Computed values

[r2SCAN shifted to the HSE06 gap] PuCdNa₂S₄ [P2/m]: long-wavelength refractive index = 2.44, ion-clamped dielectric constant = 5.95, refractive index at 589 nm = 2.55, long-wavelength birefringence = 0.285, refractive-index anisotropy at 589 nm = 0.350, threshold energy for direct absorption of 1 per micrometer = 1.74 eV
[r2SCAN shifted to the HSE06 gap] RhZnCa₂O₆ [P2₁/c]: long-wavelength refractive index = 3.16, ion-clamped dielectric constant = 9.97, refractive index at 589 nm = 2.74, long-wavelength birefringence = 0.111, refractive-index anisotropy at 589 nm = 0.343, threshold energy for direct absorption of 1 per micrometer = 1.49 eV
[r2SCAN+rVV10 shifted to the HSE06 gap] DySmS₂I₂ [Pmm2]: long-wavelength refractive index = 2.18, ion-clamped dielectric constant = 4.75, refractive index at 589 nm = 2.29, long-wavelength birefringence = 0.098, refractive-index anisotropy at 589 nm = 0.124, Abbe coefficient = 14
[r2SCAN+rVV10 shifted to the HSE06 gap] ZrCs₂I₄Br₂ [C2/m]: long-wavelength refractive index = 2.07, ion-clamped dielectric constant = 4.30, refractive index at 589 nm = 2.22, long-wavelength birefringence = 0.075, refractive-index anisotropy at 589 nm = 0.130, Abbe coefficient = 7.6
[r2SCAN+U+rVV10 shifted to the HSE06 gap] Ti₂I₃Cl₃ [Amm2]: long-wavelength refractive index = 2.14, ion-clamped dielectric constant = 4.56, refractive index at 589 nm = 2.33, long-wavelength birefringence = 0.165, refractive-index anisotropy at 589 nm = 0.288, threshold energy for direct absorption of 1 per micrometer = 2.24 eV
[r2SCAN shifted to the HSE06 gap] Eu₂Si₅N₈ [Pmn2₁]: long-wavelength refractive index = 2.12, ion-clamped dielectric constant = 4.50, refractive index at 589 nm = 2.24, long-wavelength birefringence = 0.082, refractive-index anisotropy at 589 nm = 0.161, threshold energy for direct absorption of 1 per micrometer = 2.55 eV
[r2SCAN shifted to the HSE06 gap] MnCsIO₆ [P312]: long-wavelength refractive index = 1.87, ion-clamped dielectric constant = 3.51, refractive index at 589 nm = 1.92, long-wavelength birefringence = 0.139, refractive-index anisotropy at 589 nm = 0.162, Abbe coefficient = 24
[r2SCAN shifted to the HSE06 gap] Li4SrAs2 [R-3m]: long-wavelength refractive index = 2.70, ion-clamped dielectric constant = 7.27, refractive index at 589 nm = 3.16, long-wavelength birefringence = 0.140, refractive-index anisotropy at 589 nm = 0.301, threshold energy for direct absorption of 1 per micrometer = 2.42 eV